Calculated properties

Crystal & System & Method & Remark & Out-of-plane electric field in the film (negative if it opposes the polarization) [MV/cm] \\
\hline
a shorted capacitor of polar (Pca21) Hf0.5Zr0.5O2 (001) between Mo(110) electrodes & 8 cation planes thick, ordered alloy, bcc Mo strained to fit the film, abrupt single-domain model, polarization counted from cubic fluorite, with Zr in place of all the outermost cations at its top interface, polarized toward the top interface & r2SCAN+rVV10 & not checked against measurements & 2.9 \\
short-circuited Ag(001)/KNbO3(001)/Ag(001) capacitor with a tetragonal P4mm film & 17 cation planes thick, ending in NbO2, fcc Ag strained to fit the film, started as one domain, polarity named as it started & r2SCAN+rVV10 & not checked against measurements; the film split into two opposed domains, so its polarization and field are only means; sensitive to the k-mesh; carriers spilled into the film in r2SCAN+rVV10, so barriers and fields reflect a pinned band edge, not the interface; rough, as the potential in the film isn't linear & 0.1 \\
zero-bias MIM junction of FE HfO2(001) (Pca2_1) with W(110) on both sides & 8 cation planes thick, bcc W strained to fit the film, abrupt single-domain model, polarization counted from cubic fluorite, with 1/2 O added for each outermost cation at its top interface, polarized toward the top interface & LDA on r2SCAN+rVV10 geometries & not checked against measurements & 1.7 \\
(0001)-oriented wurtzite-type AlN between Ru(0001) electrodes at zero bias & 8 cation planes thick, hcp Ru strained to fit the film, abrupt single-domain model, with 1/3 N added for each outermost cation at its top interface, polarized away from the top interface & RPBE on r2SCAN+rVV10 geometries & not checked against measurements & 3.9 \\
a shorted capacitor of polar (Pca21) Hf0.5Zr0.5O2 (001) between TiC(110) electrodes & 8 cation planes thick, ordered alloy, rock-salt TiC strained to fit the film, single domain, polarization counted from cubic fluorite & r2SCAN+rVV10 & not checked against measurements; an electrode reconstructed; an interface reacted & -3.0 \\
zero-bias MIM junction of FE ZrO2(001) (Pca2_1) with W(110) on both sides & 8 cation planes thick, bcc W strained to fit the film, abrupt single-domain model, polarization counted from cubic fluorite, with 1/2 O added and 1/2 H added for each outermost cation at its top interface, polarized toward the top interface & LDA on r2SCAN+rVV10 geometries & not checked against measurements & -1.0 \\
zero-bias MIM junction of FE Hf0.5Zr0.5O2(001) (Pca2_1) with W(110) on both sides & 8 cation layers, chemically ordered alloy, body-centered cubic W strained into lattice match with the film, sharp-interface monodomain model, P relative to Fm-3m fluorite, top-interface H excess of 1/2 per terminating cation, polarized from top to bottom & LDA on r2SCAN+rVV10 geometries & not checked against measurements & 1.4 \\
a shorted capacitor of wurtzite Al0.75Y0.25N (0001) between Zr(0001) electrodes & 8 cation planes thick, ordered alloy with zigzag chains of the rarer cation, hcp Zr strained to fit the film, single domain & PBEsol on r2SCAN+rVV10 geometries & not checked against measurements; an interface reacted; a band edge is near the Fermi level in r2SCAN+rVV10, so carriers may spill into the film & 6.2 \\
short-circuited TiN(111)/wz-Al0.67Sc0.33N(0001)/TiN(111) heterostructure with each electrode terminated by its Ti plane & 8 cation planes thick, ordered alloy with zigzag chains of the rarer cation, rock-salt TiN strained to fit the film, single domain, with Ga in place of all the outermost cations at its top interface, polarized away from the top interface & RPBE on r2SCAN+rVV10 geometries & not checked against measurements; the electrode is strained by up to 5.6%; an interface reacted; carriers spilled into the film in r2SCAN+rVV10, so barriers and fields reflect a pinned band edge, not the interface & 14.0 \\
shorted MIM capacitor with a wurtzite Al0.86B0.14N(0001) dielectric and Al(111) electrodes & 8 cation layers thick, ordered alloy with minority cations in zigzag chains, fcc Al strained to match the film, abrupt interfaces, single domain & TASK on r2SCAN+rVV10 geometries & not checked against measurements; the electrode is strained by up to 5.2%; an electrode reconstructed & 0.4 \\
zero-bias MIM junction of FE Hf0.5Zr0.5O2(111) (Pca2_1) with Ru(0001) on both sides & 6 cation planes thick, ordered alloy, hcp Ru strained to fit the film, single domain, polarization counted from cubic fluorite, with Ga in place of all the outermost cations and 1/2 O removed for each outermost cation at its top interface, polarized toward the top interface & RPBE on r2SCAN+rVV10 geometries & not checked against measurements; an interface reacted & 5.5 \\
shorted capacitor of wurtzite Al0.67Sc0.33N (0001) on Ti-ended TiN(111) and under W(110) & 8 cation planes thick, ordered alloy with zigzag chains of the rarer cation, rock-salt TiN and bcc W strained to fit the film, abrupt single-domain model, polarized toward the top interface & RPBE on r2SCAN+rVV10 geometries & not checked against measurements; the bottom electrode is strained by up to 5.6% & 4.3 \\